A-type yttrium oxide(11-20) surface [P-3m1, No. 164], 9.2 Å slab | HSE06@PBE | ionisation energy: 5.45 eV
anatase titanium dioxide(110) surface [I4_1/amd, No. 141], 5.3 Å slab | LDA | ionisation energy: 7.52 eV [experiment: TiO2 (anatase, I41/amd): ionisation energy = 7.3 eV (valence band maximum relative to vacuum)]
InO3Sc(10-10) surface [P6_3/mmc, No. 194], 9.0 Å slab | GGA-PBE | ionisation energy: 5.63 eV
B1 lead sulfide(001) surface, 14.7 Å slab | revPBE | ionisation energy: 4.10 eV [experiment: PbS (Fm-3m): ionisation energy = 5 eV (photoemission threshold)]
rh-indium oxide(0001) surface, 7.3 Å slab | r²SCAN | ionisation energy: 6.73 eV [experiment: In2O3 (Ia-3): ionisation energy = 8.15 eV]
aluminum oxychloride (AlOCl) [Pmmn, No. 59], nanosheet, N = 2 layers | HSE06@PBE | ionisation energy: 8.87 eV
ordered AlP0.5Sb0.5(11-20) surface [R3m, No. 160], 8.2 Å slab | HSE06@PBE | ionisation energy: 5.44 eV
BeCd4Se2Te3(010) surface [Cm, No. 8], 4.3 Å slab | GGA-PBEsol | ionisation energy: 5.61 eV
Sb2SeTe2 [R3m, No. 160], nanosheet, N = 3 layers | r²SCAN+D3(BJ) (remark: doubtful) | ionisation energy: 5.35 eV
argutite (germanium dioxide), (110) face, 12.5 Å slab | r²SCAN | ionisation energy: 8.27 eV
AlAs3Ga2In3P3(10-10) surface [P31m, No. 157], 6.2 Å slab | GGA-PBE | ionisation energy: 5.31 eV
bismuth oxytelluride (Bi2O2Te) [I4/mmm, No. 139], (101) face, 11.4 Å slab | r²SCAN+D4 | ionisation energy: 4.14 eV